First-principles data

According to r²SCAN on r²SCAN+rVV10 geometries, a surface Ti atom (bonded to 5 O, and to O of the adsorbate; 0.7 Å below the adsorbate-free surface's top heavy atom) beside intact adsorbed EtOH on clean anatase TiO2(101) (θ = 0.86 nm⁻²) has a ground-state QTAIM charge of Ti of 2.31 e and a Bader atomic charge q(Ti) in the core-hole final state, hole charge counted of 2.10 e.